First-principles data

Formula & Symmetry & Functional & Calculated band gap [eV] \\
\hline
BCl$_{3}$Mo$_{4}$S$_{8}$ & P-6 & HSE06 & 2.0 \\